crystal & space group & system & functional & remark & result \\
\hline
diamond cubic Si & Fd-3m & Bi on Si's site next to Bi on Si's site, net spin 1 μB at charge +1 and 0 μB at charge 0 & DD-r2SCAN & one charge is never the lowest (negative U); it has rearranged away from the named sites; the pair isn't bound at some charges; from an extrapolated curve; such values missed their lab check & reorganization energy in charge state 0, from the optimized geometry of charge state +1 0.28 eV \\
cubic In2O3 & - & substitutional Re impurity at the In site, indium site having 6 oxygen neighbours, mean distance 2.18 Å, excess of spin-up over spin-down worth 2 μB at charge +2 and 3 μB at charge +1, charge +2 relaxed to a metastable form & r2SCAN meta-GGA & such values missed their lab check & reorganization energy in charge state +2, from the optimized geometry of charge state +1 0.78 eV; dimensionless Huang–Rhys coupling constant S for the defect relaxing in charge state +2 from its charge +1 geometry 15; ħω_eff, charge state q = +2, along the +2/+1 configuration coordinate 46 meV; ħω_eff, charge state q = +1, along the +2/+1 configuration coordinate 45 meV \\
rutile SnO2 & P42/mnm & Tc on Sn's site, net spin 2 μB at charge +1 and 3 μB at charge 0 & HISS & such values missed their lab check & reorganization energy in charge state +1, from the optimized geometry of charge state 0 0.94 eV; dimensionless Huang–Rhys coupling constant S for the defect relaxing in charge state +1 from its charge 0 geometry 16; ħω_eff, charge state q = +1, along the +1/0 configuration coordinate 55 meV; reorganization energy in charge state 0, from the optimized geometry of charge state +1 1.01 eV; dimensionless Huang–Rhys coupling constant S for the defect relaxing in charge state 0 from its charge +1 geometry 17; ħω_eff, charge state q = 0, along the +1/0 configuration coordinate 55 meV \\
AlN & - & substitutional Pt impurity at the Al site, total spin moment of 1 μB in the -2 charge state and 0 μB in the -3 charge state & DD-r2SCAN & such values missed their lab check & reorganization energy in charge state -2, from the optimized geometry of charge state -3 1.03 eV; dimensionless Huang–Rhys coupling constant S for the defect relaxing in charge state -2 from its charge -3 geometry 60; ħω_eff, charge state q = -2, along the -2/-3 configuration coordinate 14 meV; reorganization energy in charge state -3, from the optimized geometry of charge state -2 1.02 eV; dimensionless Huang–Rhys coupling constant S for the defect relaxing in charge state -3 from its charge -2 geometry 47; ħω_eff, charge state q = -3, along the -2/-3 configuration coordinate 18 meV \\
quartz (SiO2) & P3221 & substitutional S impurity at the O site next to a substitutional Sn impurity at the Si site, spin-polarized, total moment 0 μB at charge state +2 and 1 μB at charge state +1, not the lowest-energy structure but a metastable one at charge state +1 & r2SCAN meta-GGA & it has rearranged away from the named sites; one charge is never the lowest (negative U); such values missed their lab check & reorganization energy in charge state +2, from the optimized geometry of charge state +1 1.38 eV; reorganization energy in charge state +1, from the optimized geometry of charge state +2 1.78 eV \\
alpha-Al2O3 & R-3c & substitutional Co impurity at the Al site, spin-polarized, total moment 2 μB at charge state 0 and 3 μB at charge state -1, not the lowest-energy structure but a metastable one at charge state 0 & r2SCAN meta-GGA & a lower electronic state was found; such values missed their lab check & reorganization energy in charge state 0, from the optimized geometry of charge state -1 1.17 eV; dimensionless Huang–Rhys coupling constant S for the defect relaxing in charge state 0 from its charge -1 geometry 17; ħω_eff, charge state q = 0, along the 0/-1 configuration coordinate 57 meV; reorganization energy in charge state -1, from the optimized geometry of charge state 0 1.27 eV; dimensionless Huang–Rhys coupling constant S for the defect relaxing in charge state -1 from its charge 0 geometry 19; ħω_eff, charge state q = -1, along the 0/-1 configuration coordinate 56 meV \\
monoclinic Ga2O3 & - & Ga vacancy next to a H interstitial, gallium site having 4 oxygen neighbours, mean distance 1.84 Å, excess of spin-up over spin-down worth 1 μB at charge +1 and 2 μB at charge 0, charge +1 relaxed to a metastable form & HISS & may be a broken-symmetry spin state; one charge is never the lowest (negative U); the spin is unsure; such values missed their lab check & reorganization energy in charge state +1, from the optimized geometry of charge state 0 1.42 eV; dimensionless Huang–Rhys coupling constant S for the defect relaxing in charge state +1 from its charge 0 geometry 34; ħω_eff, charge state q = +1, along the +1/0 configuration coordinate 37 meV; reorganization energy in charge state 0, from the optimized geometry of charge state +1 1.50 eV; dimensionless Huang–Rhys coupling constant S for the defect relaxing in charge state 0 from its charge +1 geometry 33; ħω_eff, charge state q = 0, along the +1/0 configuration coordinate 41 meV \\
baddeleyite-type HfO2 & - & substitutional Mg impurity at the Hf site next to the O vacancy, O site with 3 Hf ligands, mean bond length 2.08 Å, net spin moment 1 μB when the charge is +1 and 0 μB when it is 0 & HSE06 hybrid DFT & one charge is never the lowest (negative U); from an extrapolated curve; such values missed their lab check & reorganization energy in charge state +1, from the optimized geometry of charge state 0 1.17 eV; dimensionless Huang–Rhys coupling constant S for the defect relaxing in charge state +1 from its charge 0 geometry 35 \\
MgO & - & substitutional N impurity at the O site, total spin moment of 1 μB in the +2 charge state and 2 μB in the +1 charge state & r2SCAN meta-GGA & one charge is never the lowest (negative U); a lower electronic state was found; one charge would lose its carrier to a band; from an extrapolated curve; such values missed their lab check & reorganization energy in charge state +2, from the optimized geometry of charge state +1 2.42 eV \\
monoclinic ZrO2 & P21/c & interstitial O, net spin 1 μB at charge -1 and 0 μB at charge -2 & HSE06 hybrid DFT & one charge is never the lowest (negative U); such values missed their lab check & reorganization energy in charge state -1, from the optimized geometry of charge state -2 1.54 eV; dimensionless Huang–Rhys coupling constant S for the defect relaxing in charge state -1 from its charge -2 geometry 45; ħω_eff, charge state q = -1, along the -1/-2 configuration coordinate 31 meV; reorganization energy in charge state -2, from the optimized geometry of charge state -1 1.88 eV; dimensionless Huang–Rhys coupling constant S for the defect relaxing in charge state -2 from its charge -1 geometry 52; ħω_eff, charge state q = -2, along the -1/-2 configuration coordinate 33 meV \\
zinc-blende GaSb & F-43m & Cr on Ga's site, net spin 3 μB at charge 0 and 4 μB at charge -1 & DD-r2SCAN & may be a broken-symmetry spin state; such values missed their lab check & reorganization energy in charge state 0, from the optimized geometry of charge state -1 0.07 eV; dimensionless Huang–Rhys coupling constant S for the defect relaxing in charge state 0 from its charge -1 geometry 8.1; ħω_eff, charge state q = 0, along the 0/-1 configuration coordinate 9 meV; reorganization energy in charge state -1, from the optimized geometry of charge state 0 0.07 eV; dimensionless Huang–Rhys coupling constant S for the defect relaxing in charge state -1 from its charge 0 geometry 8.2; ħω_eff, charge state q = -1, along the 0/-1 configuration coordinate 9 meV \\
GaP & - & substitutional Cu impurity at the Ga site, total spin moment of 2 μB in the 0 charge state and 1 μB in the -1 charge state & HSE06 hybrid DFT & such values missed their lab check & reorganization energy in charge state 0, from the optimized geometry of charge state -1 0.10 eV; dimensionless Huang–Rhys coupling constant S for the defect relaxing in charge state 0 from its charge -1 geometry 5.3; ħω_eff, charge state q = 0, along the 0/-1 configuration coordinate 16 meV; reorganization energy in charge state -1, from the optimized geometry of charge state 0 0.12 eV; dimensionless Huang–Rhys coupling constant S for the defect relaxing in charge state -1 from its charge 0 geometry 5.7; ħω_eff, charge state q = -1, along the 0/-1 configuration coordinate 18 meV \\
C & Fd-3m & B-vacancy complex, total spin moment of 2 μB in the -1 charge state and 1 μB in the -2 charge state & DD-r2SCAN & the pair isn't bound at some charges; such values missed their lab check & reorganization energy in charge state -1, from the optimized geometry of charge state -2 0.19 eV; dimensionless Huang–Rhys coupling constant S for the defect relaxing in charge state -1 from its charge -2 geometry 2.7; ħω_eff, charge state q = -1, along the -1/-2 configuration coordinate 68 meV; reorganization energy in charge state -2, from the optimized geometry of charge state -1 0.17 eV; dimensionless Huang–Rhys coupling constant S for the defect relaxing in charge state -2 from its charge -1 geometry 2.6; ħω_eff, charge state q = -2, along the -1/-2 configuration coordinate 65 meV \\
HfZrO4 & Pc & Mg on Hf's site next to a vacancy of O, on the O site with 2 Hf + 1 Zr neighbours at a mean 2.11 Å, net spin 1 μB at charge +1 and 0 μB at charge 0 & r2SCAN meta-GGA & one charge is never the lowest (negative U); from an extrapolated curve; such values missed their lab check & reorganization energy in charge state +1, from the optimized geometry of charge state 0 0.80 eV; dimensionless Huang–Rhys coupling constant S for the defect relaxing in charge state +1 from its charge 0 geometry 21 \\
AlIn3As4 & P-43m & substitutional Pd impurity at the Al site, ordered alloy & DD-RSH-CAM & unreliable, as a larger cell changes the relaxation energy greatly & Franck–Condon relaxation energy on hole trapping by the -1 charge state 0.16 eV; mean phonon energy E_ph for capture of a hole by the -1 charge state 15 meV \\
bixbyite Y2O3 & - & substitutional Sb impurity at the Y site, yttrium site having 6 oxygen neighbours, mean distance 2.28 Å, excess of spin-up over spin-down worth 0 μB at charge 0 and 1 μB at charge -1, charge -1 relaxed to a metastable form & DD-r2SCAN & one charge is never the lowest (negative U); such values missed their lab check & reorganization energy in charge state 0, from the optimized geometry of charge state -1 2.07 eV; dimensionless Huang–Rhys coupling constant S for the defect relaxing in charge state 0 from its charge -1 geometry 86; ħω_eff, charge state q = 0, along the 0/-1 configuration coordinate 22 meV; ħω_eff, charge state q = -1, along the 0/-1 configuration coordinate 21 meV \\
InGaZnO4 & P2/m & Li on Zn's site next to Li on Zn's site, with its cations ordered, net spin 1 μB at charge -1 and 0 μB at charge -2 & DD-r2SCAN & the pair isn't bound at some charges; from an extrapolated curve; such values missed their lab check & reorganization energy in charge state -1, from the optimized geometry of charge state -2 1.61 eV; dimensionless Huang–Rhys coupling constant S for the defect relaxing in charge state -1 from its charge -2 geometry 59 \\
ZrSiO4 & I41/amd & Zr vacancy, total spin moment of 2 μB in the +2 charge state and 1 μB in the +1 charge state & DD-r2SCAN & such values missed their lab check & reorganization energy in charge state +2, from the optimized geometry of charge state +1 1.35 eV; dimensionless Huang–Rhys coupling constant S for the defect relaxing in charge state +2 from its charge +1 geometry 30; ħω_eff, charge state q = +2, along the +2/+1 configuration coordinate 39 meV; reorganization energy in charge state +1, from the optimized geometry of charge state +2 1.49 eV; dimensionless Huang–Rhys coupling constant S for the defect relaxing in charge state +1 from its charge +2 geometry 30; ħω_eff, charge state q = +1, along the +2/+1 configuration coordinate 45 meV \\
4H-SiC & - & substitutional N impurity at the C site next to a substitutional O impurity at the C site, hexagonal–hexagonal C site pair, spin magnetic moment 1 μB at charge +2 and 0 μB at charge +1, in a higher-lying local minimum at charge +1 & HSE06 hybrid DFT & the pair isn't bound at some charges; such values missed their lab check & reorganization energy in charge state +2, from the optimized geometry of charge state +1 1.10 eV; dimensionless Huang–Rhys coupling constant S for the defect relaxing in charge state +2 from its charge +1 geometry 27; ħω_eff, charge state q = +2, along the +2/+1 configuration coordinate 38 meV; reorganization energy in charge state +1, from the optimized geometry of charge state +2 0.61 eV; dimensionless Huang–Rhys coupling constant S for the defect relaxing in charge state +1 from its charge +2 geometry 15; ħω_eff, charge state q = +1, along the +2/+1 configuration coordinate 36 meV \\
antiferrodistortive TiSrO3 & - & substitutional Hg impurity at the Ti site, total spin moment of 1 μB in the -1 charge state and 0 μB in the -2 charge state & HSE06 hybrid DFT & one charge is never the lowest (negative U); depends on the cell's size; may include a distortion of the host itself; such values missed their lab check & reorganization energy in charge state -1, from the optimized geometry of charge state -2 0.95 eV; dimensionless Huang–Rhys coupling constant S for the defect relaxing in charge state -1 from its charge -2 geometry 32; ħω_eff, charge state q = -1, along the -1/-2 configuration coordinate 23 meV; reorganization energy in charge state -2, from the optimized geometry of charge state -1 1.09 eV; dimensionless Huang–Rhys coupling constant S for the defect relaxing in charge state -2 from its charge -1 geometry 36; ħω_eff, charge state q = -2, along the -1/-2 configuration coordinate 24 meV \\
Si2N2O & Cmc21 & C on N's site, net spin 0 μB at charge +1 and 1 μB at charge 0 & HSE06 hybrid DFT & a lower electronic state was found; such values missed their lab check & reorganization energy in charge state +1, from the optimized geometry of charge state 0 0.67 eV; dimensionless Huang–Rhys coupling constant S for the defect relaxing in charge state +1 from its charge 0 geometry 11; ħω_eff, charge state q = +1, along the +1/0 configuration coordinate 50 meV; reorganization energy in charge state 0, from the optimized geometry of charge state +1 0.79 eV; dimensionless Huang–Rhys coupling constant S for the defect relaxing in charge state 0 from its charge +1 geometry 12; ħω_eff, charge state q = 0, along the +1/0 configuration coordinate 55 meV \\
β-Si3N4 & - & substitutional Ti impurity at the Si site next to the N vacancy, nitrogen site having 3 silicon neighbours, mean distance 1.74 Å, excess of spin-up over spin-down worth 0 μB at charge -1 and 1 μB at charge -2, charge -1 relaxed to a metastable form & DD-r2SCAN & such values missed their lab check & reorganization energy in charge state -1, from the optimized geometry of charge state -2 0.64 eV; dimensionless Huang–Rhys coupling constant S for the defect relaxing in charge state -1 from its charge -2 geometry 8.2; ħω_eff, charge state q = -1, along the -1/-2 configuration coordinate 65 meV; reorganization energy in charge state -2, from the optimized geometry of charge state -1 0.63 eV; dimensionless Huang–Rhys coupling constant S for the defect relaxing in charge state -2 from its charge -1 geometry 8.3; ħω_eff, charge state q = -2, along the -1/-2 configuration coordinate 63 meV \\
CdTe & - & substitutional Ru impurity at the Cd site, spin-polarized, total moment 1 μB at charge state +1 and 2 μB at charge state 0, not the lowest-energy structure but a metastable one at charge state 0 & HISS & a lower electronic state was found; such values missed their lab check & reorganization energy in charge state +1, from the optimized geometry of charge state 0 0.34 eV; dimensionless Huang–Rhys coupling constant S for the defect relaxing in charge state +1 from its charge 0 geometry 38; ħω_eff, charge state q = +1, along the +1/0 configuration coordinate 8 meV; reorganization energy in charge state 0, from the optimized geometry of charge state +1 0.35 eV; dimensionless Huang–Rhys coupling constant S for the defect relaxing in charge state 0 from its charge +1 geometry 39; ħω_eff, charge state q = 0, along the +1/0 configuration coordinate 8 meV \\
GaN & - & substitutional As impurity at the N site next to the N self-interstitial, total spin moment of 1 μB in the 0 charge state and 0 μB in the -1 charge state & DD-r2SCAN & the pair isn't bound at some charges; such values missed their lab check & reorganization energy in charge state 0, from the optimized geometry of charge state -1 0.61 eV; dimensionless Huang–Rhys coupling constant S for the defect relaxing in charge state 0 from its charge -1 geometry 19; ħω_eff, charge state q = 0, along the 0/-1 configuration coordinate 27 meV; reorganization energy in charge state -1, from the optimized geometry of charge state 0 0.54 eV; dimensionless Huang–Rhys coupling constant S for the defect relaxing in charge state -1 from its charge 0 geometry 17; ħω_eff, charge state q = -1, along the 0/-1 configuration coordinate 26 meV \\